DFT results

Sr substituting for Al (Sr(Al)) in cubic Al4AsSb3 (#215) (alloy with an ordered atomic arrangement) was studied in DD-RSH-CAM (remark: this method missed its lab check on levels), where its zero phonon line (electron capture at charge 0) equals 0.99 eV, its relaxation energy (electron capture at charge 0) equals 0.20 eV, its mean phonon energy (electron capture at charge 0) equals 20 meV, its classical barrier to nonradiative capture (electron capture at charge 0) equals 0.80 eV, its emission peak if radiative (electron capture at charge 0) equals 0.79 eV and its emission width at 300 K (electron capture at charge 0) equals 0.24 eV. Within r2SCAN with a full core hole, an O atom (neighbours Ga at 1.83 Å (which has 4 O), Ga at 1.95 Å (5 O), Zn at 2.14 Å (4 O), Zn at 2.37 Å (5 O); 2.97 Å from the defect) at an O vacancy (charge +2; the missing O was bonded to 2 Ga and 1 Zn; nearest metals Zn at 2.8 Å, Ga at 2.9 Å, Ga at 3.0 Å, Zn at 3.0 Å and Ga at 3.3 Å) in amorphous Ga-Zn mixed oxide with a molar Ga-to-Zn ratio of 1:2 (1 eV smearing, energy calibration from the experimental ZnO peak position) (remark: not checked against measurements; a learned potential made the glass; includes a lasting rearrangement of the glass) is found to have a peak cross-section of the O K-edge absorption (1st of 3 peaks) of 1.32 Mb, a peak cross-section of the O K-edge absorption (2nd of 3 peaks) of 0.45 Mb and a peak cross-section of the O K-edge absorption (3rd of 3 peaks) of 0.49 Mb. Within r2SCAN+rVV10, Cl diffusion along the coincidence interface of Rh(111) with two sheets of graphene (supercell with 13:16 surface unit cells, rotation angle 13.9°, in-plane strains in graphene of -1.6% and -1.6%) (remark: the same calculation in r2SCAN missed its lab check; an idealized interface) is found to have a migration barrier of the pair of substitutional Cl and a vacancy on Rh sites (along [-101]) of 1.37 eV, a migration barrier of the pair of substitutional Cl and a vacancy on Rh sites (along [1-21]) of 1.37 eV, a migration barrier of the Cl interstitial or interstitialcy (along [-101]) of 0.70 eV and a migration barrier of the Cl interstitial or interstitialcy (along [1-21]) of 0.70 eV. P21/c HfO2 with N substituting on 3.12% of anion sites, charge-balanced by O vacancies at 1.56% site concentration (in its most stable orientation for a coherent match to the (111) plane of the polar polymorph under 0% biaxial strain, Hf32O61N2 supercell) was studied in HSE06 on r2SCAN+rVV10 geometries (remark: not checked against measurements; the monoclinic phase is strongly distorted), where its highest filled level relative to the polar Pca21 film's (aligned at the anions) equals 0.09 eV and its lowest empty level relative to the polar Pca21 film's (aligned at the anions) equals 0.16 eV. an adsorbed I atom on the Si-terminated NbSi2(10-12) surface precovered with 9.1 Cl atoms/nm² (supercell area of 1.53 nm²) was studied in rev-vdW-DF2 (remark: the surface itself rearranges; the layer rearranges into a higher form than its reference, and a lower one may exist; the layer has a lower arrangement that the search missed; the search may have missed a lower arrangement of the layer; may include a further rebuilding of the surface), where its shortest bond from adsorbate I to surface Si equals 2.77 Å and its shortest bond from adsorbate I to surface Nb equals 2.94 Å. A defect pair of As substituting for Si and S substituting for C (As(Si)–S(C)) in 4H-CSi (#186) (minimum-energy configuration at every charge state) was studied in HSE06 (remark: the pair may not be bound; not checked against measurements), where its transition level above valence band (+2/+1) equals 1.42 eV, its pressure coefficient of the transition level's height above the valence band (+2/+1) equals 8 meV/GPa and its pressure coefficient of the transition level's depth below the conduction band (+2/+1) equals -5 meV/GPa. An O atom (bonded to 3 Ga at 1.83 to 1.95 Å) in amorphous In-Ga-Zn-O (In:Ga:Zn = 1:4:1) (defect-free, melt-quenched sample 4) was studied in LAK on r2SCAN geometries (remark: such values missed their lab check; a learned potential made the glass), where its quadrupole coupling C_Q of ¹⁷O equals 4.48 MHz. ZrO2 (tetragonal, P42/nmc, (100) orientation) between the N-terminated (111) faces of two TiN electrodes shorted together (8 cation planes thick, clamped to the polar phase's lattice, pseudocubic indices, fourfold axis in the plane along the polar phase's long axis, rock-salt TiN strained to fit the film, abrupt single-domain model, at the narrower of its two interfaces) was studied in r2SCAN+rVV10 (remark: not checked against measurements; an electrode reconstructed; the film reconstructed here), where its distance from the film's outermost cations to the electrode's first plane equals 3.03 Å, its buckling of the electrode's first plane equals 0.38 Å, its Bader charge of the nearer half of the electrode equals -0.21 e/nm², its mean Bader charge of the film's outermost O equals -1.28 e and its greatest height of the film's O beyond its outermost cations equals 0.74 Å. An N atom (bonded to 2 C and Hf; one of 2 alike) of intact adsorbed HfCp(NMe2)3 on hydroxylated anatase TiO2(001), with 4.7 terminal OH per nm² (coverage 0.78 per nm²) was studied in r2SCAN+rVV10 (remark: the real surface's full reconstruction is left out; at best metastable, as a reacted form is lower), where its shortest bond length N-C equals 1.45 Å, its longest bond length N-C equals 1.46 Å, its bond length N-Hf equals 2.03 Å and its height above the adsorbate-free surface's top heavy atom equals 2.5 Å. The band of the bend of OH bonded to Hf (mixed with the torsion of OH bonded to Si; one mode per cell) at the reacting site after the step Hf-O-H* + HfCl4 → Hf-O-HfCl3* + HCl (earlier: HfCl4 binds at O-H and loses Cl as HCl, then H2O replaces the grafted group's Cl with OH, releasing HCl (three times)) on (101) surface of α-cristobalite SiO2 with 4.9 Q³ silanols/nm² (1.6 nm² surface cell) was studied in rev-vdW-DF2 (remark: such values missed their lab check in r2SCAN+rVV10; the product may have lower forms), where its harmonic wavenumber equals 469 cm-1. the reaction HfBr4(g) + 3/2 SiH3Cl(g) → HfSi(s) + 1/2 SiHCl3(g) + 4 HBr(g) was studied in r2SCAN+rVV10//rev-vdW-DF2 (remark: this method missed its lab check, putting depositions too far uphill), where its electronic reaction energy equals 3.83 eV, its reaction free energy with each gas at 1 bar (200 °C) equals 2.66 eV, its reaction free energy with each gas at 1 bar (300 °C) equals 2.44 eV and its reaction free energy with each gas at 1 bar (400 °C) equals 2.22 eV. the gas-phase dissociation WHEt5 → WHEt4 + C2H5 was studied in r2SCAN-D4//ωB97X-D3(BJ) (remark: not checked against measurements), where its bond dissociation energy at 0 K equals 1.39 eV.